crystal	system	method	remark	net growth per cycle of aluminum at a deposition temperature of 400 °C [atoms/nm²]	net growth per cycle of nickel at a deposition temperature of 400 °C [atoms/nm²]
thermal ALD of Ni2Al3 on Al-terminated Ni2Al3(10-11) from Ni(tmeda)Cl2, then Al(N(CH3)2)3, then H2	doses: 10 Pa for 2 s then 100 Pa for 10 s then 100 Pa for 10 s, with 5 s purges, tmeda: tetramethylethylenediamine	a mean-field microkinetic model on rev-vdW-DF2 (worse than guessing on published processes)	this model missed its lab check; the precursor already loosens a ligand as it lands; the model has no sink for the precursor's carbon, so any that stays limits growth; self-limited growth, with solid C favoured; the amount may depend on the film's assumed reach; not yet steady	22	15